DFT results

DFT-PBE run on MnZnSe2 in P-6m2 finished: E_form = -0.4 eV per atom
DFT-PBE run on Ba2CoPd4Al4 in Cmce finished: highest spin magnetic moment among all atomic sites = 0.000 μ_B
DFT-PBEsol run on Y3Sc2InN6 in Cm finished: minimum distance from In to its nearest neighbors = 2.320 angstrom, longest In bond length in the first coordination shell = 2.487 angstrom
DFT-PBEsol run on Co6TiSiGe5 in P6mm, P = 5 GPa finished: D(E) averaged from about 0.4 eV below to about 0.4 eV above EF = 0.748 states/eV per atom, spin polarization around the Fermi energy = -0.58 %, highest spin magnetic moment among all atomic sites = 0.164 μ_B
LAK run on NbMo in R-3m finished: D(E) averaged from about 0.2 eV below to about 0.2 eV above EF = 0.792 states/eV per atom, Fermi velocity averaged over the Fermi surface = 6.516 10⁵ m/s
DFT-r2SCAN run on Mg5Zn2O7 in C2/m finished: lowest zone-center optical phonon frequency (negative if imaginary) = 163.9 cm⁻¹, average ε∞ = 3.433, directionally averaged long-wavelength refractive index = 1.853
HSE06@PBE run on Pb6SiO8 in P63mc, lattice fixed to that of Sn6SiO8 finished: calculated band gap = 2.9 eV
PBE+D3(BJ) run on Pt2S3Se in P3m1 finished: cell volume per atom = 18 Å³ per atom
revPBE run on Fe3C in Pnma finished: D(E) averaged from about 0.4 eV below to about 0.4 eV above EF = 0.795 states/eV per atom, spin polarization around the Fermi energy = -16.09 %, highest spin magnetic moment among all atomic sites = 1.988 μ_B
MACE-MPA-0 (machine-learned potential) run on HfSiGe2O8 in P-1 finished: E_form = -2.4 eV per atom
optB88-vdW run on ZrCl4 in P2/c, -3% strain along the [100] axis, no transverse cell relaxation finished: elastic strain energy = 2.839 meV/atom, uniaxial stress σ (positive in tension) = -1.236 GPa
DFT-PBE run on LaPt2GeSi in Pmm2, under biaxial strain of +3% in the (100) plane finished: cell volume per atom = 20 Å³ per atom